DFT results

* BiGaCl4 (C2/c): r²SCAN+rVV10 computed band gap E$_{g}$ 2.99 eV
* Tb4Si3S12 (P21/c): r2SCAN energy separation ΔE to the next valence band 0.00 eV